Calculated properties

At the MACE-MPA-0 (machine-learned potential) level, CoOs3Ga (Cm, no. 8) shows a volume of 13.4 A^3/atom.